Task: estimate the detailed balance with unit sticking on rev-vdW-DF2 result for Al(N(CH3)2)2(dmap) adsorbed on Al-terminated Ni2Al3(10-11) (dmap: 1-dimethylamino-2-propoxide) (remark: this method missed its lab check on binding energies).
Answer: log10 of the desorption rate constant in s⁻¹ at 200 °C -11.0, log10 of the desorption rate constant in s⁻¹ at 300 °C -5.5 and log10 of the desorption rate constant in s⁻¹ at 400 °C -1.7

Q: What does detailed balance with unit sticking on r2SCAN+rVV10//rev-vdW-DF2 give for Al(dmap)(CH3)2 adsorbed on Al-terminated NiAl(100) (dmap: 1-dimethylamino-2-propoxide) (remark: the same calculation in rev-vdW-DF2 missed its lab check on binding energies; some starts fell apart, so it may be short-lived)?
A: The log10 of the desorption rate constant in s⁻¹ at 200 °C is -6.0, the log10 of the desorption rate constant in s⁻¹ at 300 °C is -1.6 and the log10 of the desorption rate constant in s⁻¹ at 400 °C is 1.5.